DFT results

## CaPdTe in P6̄m2, hexagonal
PET-MAD-S 1.6 (machine-learned potential) results
second-order elastic constant C44: 18.79 GPa
VRH Poisson's ratio: 0.318
polycrystalline longitudinal elastic wave velocity vl: 4.079 km s⁻¹
vt (polycrystal): 2.106 km s⁻¹
Debye temperature derived from elastic moduli: 241.3 K

## CrMo₂Os₆Si₃ in Immm, orthorhombic
PBEsol+DMFT results
largest lasting magnetic moment of any d shell in the paramagnetic regime: 0.555 μB
max. d-shell μ_inst: 1.902 μB
quasiparticle mass enhancement 1/Z: 1.145

## RbY₂CsS₄ in P6̄m2, hexagonal
DFT-LDA results
min. optical phonon freq. at Γ (imag. as negative): 51.70 cm-1

## Ta₂Pb in I4/mmm, tetragonal, (110) plane strained biaxially by -3.6%
DFT (PBEsol) results
volume: 18.5 Å³ per atom

## Li₂SiS₃ in Cc, monoclinic
HSE06 hybrid DFT results
remark: doubtful: two programs disagree under PBEsol
unit cell dimension b: 11.88 Å

## CaSn₂ in P3̄m1, trigonal, under uniaxial strain of +4.5% in the [112̄0] direction, other dimensions fixed
DFT (PBEsol) results
calculated VBM–CBM gap: 0.00 eV

## NbZr₃ in Pmm2, orthorhombic, with the lattice vectors of HfZr₃
HSE06 hybrid DFT results
calculated VBM–CBM gap: 0.00 eV

## VTi₂W₃ in P4/mmm, tetragonal
MACE-MPA-0 (machine-learned potential) results
remark: without LO-TO splitting
top zone-centre optical mode: 241 cm-1

## Ba₃CoN₂O in P4/mmm, tetragonal
DFT (PBEsol) results
min. optical phonon freq. at Γ (imag. as negative): 45.73 cm-1

## CaYIrRh₃ in R3m, rhombohedral
mBEEF results
density of electronic states g(E) within roughly 0.2 eV on either side of the Fermi level: 0.784 states/eV per atom

## Cd6SSe2Te3 in Pm
DFT (PBEsol) results
GH: 14.87 GPa
isotropic Young's modulus in the Voigt–Reuss–Hill (VRH) scheme: 40.34 GPa
VRH Poisson's ratio: 0.357
polycrystalline longitudinal elastic wave velocity vl: 3.425 km s⁻¹
vt (polycrystal): 1.617 km s⁻¹

## LaTiPd₂ in P4/mmm, tetragonal
DFT (PBEsol) results
E_form: -0.57 eV atom⁻¹

## LaFBr2 in P63/mmc, on the lattice of LaFI2
r2SCAN+D3(BJ) results
calculated VBM–CBM gap: 4.25 eV

## Ag₂ZnPbSe₄ in I4̄2m, tetragonal, external pressure of 3 GPa
DFT (PBEsol) results
density of electronic states g(E) within roughly 0.2 eV on either side of the Fermi level: 0.288 states/eV per atom

## PbInFeF₆ in P3m1, trigonal
PBE0 results
remark: without LO-TO splitting
top zone-centre optical mode: 531 cm-1

## Al4PAs2Sb in I-42m, +2% uniaxial strain along [100]
r2SCAN meta-GGA results
lattice parameter c: 11.39 Å
density: 3.566 g/cm^3
average nearest-neighbor distance ⟨dNN⟩: 2.443 Å
distance from phosphorus to the closest atom in its first coordination shell: 2.389 Å
d_max from P to its first coordination shell: 2.389 Å
mean lateral strain ε_lat: -0.625 %

## TlNaCdSnS4 in I-4
DFT-LDA results
remark: doubtful: it relaxed to a cell whose proportions differ from the given one's by over 8%
volume: 24.4 Å³ per atom

## Ca₄TaSbN₆ in C2, monoclinic
HSE06 hybrid DFT results
mean bond length at the Ta site for 5-fold coordination: 2.074 Å
mean bond length at the Sb site for 5-fold coordination: 2.123 Å

## Ga₂AlSb₂As in Imm2, orthorhombic
DD-RSH-CAM results
calculated VBM–CBM gap: 1.20 eV

## Ca₂BeN₂ in I4/mmm, tetragonal
HSE06 hybrid DFT results
volume: 14.4 Å³ per atom

## InAl4AsSb4 in R3m, +0.75% uniaxial strain along [11-20]
HSE06 hybrid DFT results
calculated VBM–CBM gap: 0.50 eV

## K₂NaOBr in P4/mmm, tetragonal
DFT (PBEsol) results
GH: 16.31 GPa
isotropic Young's modulus in the Voigt–Reuss–Hill (VRH) scheme: 40.20 GPa
second-order elastic constant C11: 50.54 GPa
second-order elastic constant C12: 7.95 GPa
second-order elastic constant C13: 11.73 GPa

## CsNa₂Sb in Fm3̄m, cubic
AM05 results
second-order elastic constant C44: 5.91 GPa
VRH Poisson's ratio: 0.295
polycrystalline longitudinal elastic wave velocity vl: 2.731 km s⁻¹
vt (polycrystal): 1.472 km s⁻¹
Debye temperature derived from elastic moduli: 153.2 K

## Ir₃Ni in R3̄m, rhombohedral
DFT (PBEsol) results
calculated VBM–CBM gap: 0.00 eV